Q: What does PBEsol give for Hf on the La site (Hf_La) in LaAgPb5 intermetallic (P4/mmm) (1 in 4)?
A: The cell length a is 4.864 Å, the cell length c is 8.359 Å, the average bond length at the dopant site (12 nearest neighbors) is 3.363 Å and the relative change in volume per atom is -1.460 %.

Task: estimate the PBEsol result for a (11-20)-oriented surface of LaYO3 (lanthanum yttrium oxide) (P3m1) (7.6 Å film).
Answer: conduction band minimum below the vacuum level 1.30 eV

Q: What does r²SCAN+D3(BJ) give for the (010) SnGeSiN4 surface (P21/m) (7.8 Å film)?
A: The calculated VBM–CBM gap is 0.48 eV.

Task: estimate the r²SCAN+D3(BJ) result for a nanosheet of In2AsBi (P4mm) (1 layer).
Answer: cleavage energy Ecl 0.57 J/m^2

Task: estimate the HSEsol result for a sheet of BiTeCl (P63mc) (3 layers) (remark: doubtful).
Answer: conduction band minimum below the vacuum level 6.62 eV

Task: estimate the PET-OMAD-S (machine-learned potential) result for a (001)-oriented surface of ZrPtSi (zirconium platinum silicide) (Pnma) (11.3 Å film).
Answer: surface energy γ 2.37 J/m^2

Task: estimate the PBE+D3(BJ) result for a nanosheet of InGaSeTe (Cm) (3 layers).
Answer: hole effective mass mh* harmonically averaged over directions 1.345 m_e

Task: estimate the RPBE result for a neutral Pt vacancy in PtCuAl3 (P3m1) (30-atom cell).
Answer: electronic density of states near the Fermi level (within about 0.4 eV) 0.226 states/eV per atom

Task: estimate the PBE+D3(BJ) result for a nanosheet of In3GaSe4 (indium gallium selenide) (Pm) (2 layers).
Answer: hole effective mass mh* harmonically averaged over directions 2.106 m_e

Q: What does HSEsol give for zinc-blende InP (F-43m)?
A: The calculated lowest direct bandgap is 1.151 eV.
In the lab, it shows a band gap of 1.35 eV (300 K).

Task: estimate the PBEsol result for the (110) surface of LiRuIn2 (Fm-3m) (9.1 Å film).
Answer: electron work function 4.29 eV

Q: What does r2SCAN give for the (10-10) 6H-ZnS surface (10.8 Å film) (remark: doubtful: it includes the strain energy of another functional's geometry)?
A: The surface energy γ is 0.93 J/m^2.